Within TM, Mn3WFe2B4 [Amm2] (remark: doubtful: it includes the strain energy of another functional's geometry) is found to have a mixing energy relative to Mn2FeB2 and W2FeB2 in the P4/mbm structure of 1.045 meV/atom.